the transition state of the gas-phase reaction Hf(CH3)2Cp2 + Si(OH)3(Si(OH)3) → Hf(Si(OH)3)(CH3)Cp2 + Si(OH)3(CH3) (singlet path, step 1 of 2; second reactant: a molecular model of an oxygen vacancy, which is an Si-Si bond; surface modeled: silica) was studied in ωB97X-D3(BJ) (remark: another of the model's groups binds in the highest saddle, which may lie too low), where its distance between the Hf and C atoms whose bond is broken in the reaction equals 2.56 Å, its Mayer bond index of the Hf-C bond that the reaction cleaves equals 0.56, its scissile Si–Si bond distance equals 2.32 Å, its Mayer bond order of the Si-Si bond cleaved in the reaction equals 0.90, its separation of the hafnium and silicon atoms between which the reaction forms a bond equals 3.32 Å and its bond order (Mayer) of the Hf–Si bond formed on going from reactants to products equals 0.06.